DFT results

| formula | theory | remark | breaking Si-Cl bond distance at the TS [Å] | absolute value of the transition-state imaginary frequency, frozen slab [cm^-1] | net atomic Bader charges summed over the adsorbate in the transition state [e] | ZPE correction to the forward barrier [eV] |
|---|---|---|---|---|---|---|
| the reaction SiCl2F* → SiClF* + Cl* on Si-terminated TaSi2(10-12) | rev-vdW-DF2 | - | 2.71 | 63 | -0.81 | -0.02 |
| elementary step SiCl₂F* → SiClF* + Cl* over the silicon-terminated (021) facet of C49-phase TiSi₂ (axis convention a < c < b) | rev-vdW-DF2 | the barrier may be too low, as DFT didn't follow the whole path | 2.53 | 83 | -0.73 | -0.03 |